First-principles data

PW91 gives TaAlO2Se2 (space group Cmmm) (remark: doubtful: it includes the strain energy of another functional's geometry) a formation energy from the elements of -1.48 eV atom⁻¹.
DFT-PBEsol predicts that In3P2As (space group I-4m2) (remark: doubtful: the gap is so narrow that the bands may be inverted) has a harmonic mean of the directional hole effective masses of 0.051 m_e.
DFT-PBE gives ordered CdS0.75Se0.25 (space group Pmm2) a softest optical mode frequency at q = 0 (negative if unstable) of 41.76 cm⁻¹.
DFT (r2SCAN) predicts that Cu4AgAs3S4 (space group Pm) (P = 4 GPa) has an average DOS within approximately ±0.4 eV of the Fermi level of 0.265 states/eV per atom.
GLLB-SC gives Rb2Li2TeSe3 (space group P3m1) (at 0.5 GPa) an electron band mass of 0.54 m_e.
DFT-PBEsol gives ScGa3O6 (space group Cm) (+3% biaxial strain in the (001) plane) an electron band mass of 0.28 m_e.
DFT-PBE gives the potassium lithium osmium oxide K2LiOs2O6 (space group R-3) (using the Rb2LiOs2O6 cell parameters) a maximum spin magnetic moment on a single atom of 0.250 μB.
DFT-PBEsol predicts that the manganese zinc oxide MnZnO2 (space group Cm) has a formation energy from the elements of -1.41 eV atom⁻¹.